HSE06 on r2SCAN geometries predicts that carborundum [F4̄3m, No. 216] ((100) equi-biaxial tensile straining with free Poisson relaxation perpendicular to the plane) (remark: on a coarse k-mesh that may miss the band edges) has a bandgap at the r2SCAN peak stress of 0.00 eV.
HSE06 on r2SCAN+rVV10 geometries gives elemental phosphorus [Cmce, No. 64] (A17 type, a < c < b, [100] tensile loading with all other stress components relaxed) (remark: past the first instability in r2SCAN+rVV10; on a coarse k-mesh that may miss the band edges) an electronic gap at the ideal-strength point (r2SCAN+rVV10) of 0.00 eV.